Computed values

[PBE] tetragonal AlFe3La [P4/nmm]: net spin moment = 0.00 μ_B/atom
[PBE] cubic UThC3 [I213]: net spin moment = 0.00 μ_B/atom